Calculated properties

- BiPtIr2O6 (Cmmm): DFT-r2SCAN modulus of elasticity in shear 79 GPa, Young's modulus of elasticity 212 GPa
- Pd2HfTaSe6 (P2/m): r²SCAN+rVV10 average volume per atom 22.9 Å³ per atom
- ZnPd7Ni4 (P4/mmm), double counting: fixed, kelvin: 600: PBEsol+DMFT at 600 K with a fixed double counting, paramagnetic energy gap from paramagnetic DMFT 0.0 eV, DMFT mass enhancement 1/Z 2.10, γ_DMFT per f.u. 131.5 mJ/(mol K²), maximum single-axis long-lived local moment of the paramagnetic phase from DMFT 0.60 μ_B, largest instantaneous local magnetic moment along one axis from DMFT 1.07 μ_B
- MgNi2O4 (Imma): r²SCAN+U average volume per atom 9.9 Å³ per atom
- CoY2Se2F4 (P3m1): r²SCAN+rVV10 calculated density 5.53 g cm⁻³, ΔE vs. competing phases 35 meV/atom, cohesive energy of the solid 5.64 eV/atom, total density of states (TDOS) at EF 0.06 per eV per atom
- VNa7O6 (P42/nnm): DFT-r2SCAN calculated density 2.34 g cm⁻³, ΔE vs. competing phases 98 meV/atom, cohesive energy of the solid 3.92 eV/atom
- Be2SiO4 (Pmn21): AFQMC on cohesion (against r²SCAN) AFQMC correction to the cohesive energy -0.04 eV/atom
- PtGa2SiS6 (P21/c): HSE06+D3 total magnetic moment per atom 0.00 μB per atom
- CoCrB4 (Pmn21): a learned potential, on a structure that the potential relaxed and DFT didn't V_MLIP (MLIP-relaxed geometry, not DFT-relaxed) 7.51 Å³ per atom, energy of formation ΔEf from a machine-learned interatomic potential at the geometry optimized with that potential rather than DFT -0.105 eV/atom, machine-learned force field energy above the hull of competing phases (MLFF-optimised geometry, not optimised by DFT) 209 meV/atom
- RuNi3MgLi3O8 (P2): r²SCAN+U average volume per atom 9.1 Å³ per atom
- BaNi2SiO6 (P21/m): r²SCAN+U average volume per atom 13.2 Å³ per atom
- InZnPTe (Pmn21): r²SCANh theoretical direct gap Eg^dir 1.74 eV, calculated density 5.22 g cm⁻³, ΔE vs. competing phases 5 meV/atom